DFT results

the reaction Ru(C2H5)Cp(CO)2* + H* → Ru(C2H5)(CO)2* + CpH* on Ru(0001) precovered with 7.5 H per nm², 1.59 nm² cell by r2SCAN+rVV10//rev-vdW-DF2 (remark: the same calculation in rev-vdW-DF2 missed its lab check on clean surfaces' barriers; a lower path, on which other bonds change too, may exist; DFT didn't follow the whole path; the clean surface's cell may differ in width; the clean surface's value is doubtful) => change in transition-state energy from the clean surface, with both energies relative to the gas 0.90 eV
amorphous In-Zn oxide (In:Zn = 1:2), O atom (neighbours Zn at 2.00 Å (which has 4 O), In at 2.05 Å (5 O), In at 2.10 Å (5 O); 2.54 Å from the defect) at an O vacancy holding one H (charge +1; as H on metal; the missing O was bonded to 2 In and 2 Zn; nearest metals Zn at 2.0 Å, Zn at 2.1 Å, In at 2.1 Å, In at 2.4 Å and Zn at 3.4 Å) by r2SCAN meta-GGA (remark: not checked against measurements; a learned potential made the glass; without the cell's charged background, about 0.2 eV higher per unit of positive charge; with the core hole its sign may differ) => initial-state O 1s core-level shift (CLS) from the mean O binding energy in the defect-free film 0.00 eV, O 1s binding energy shift without final-state effects, relative to the same atom in the absence of the defect 0.62 eV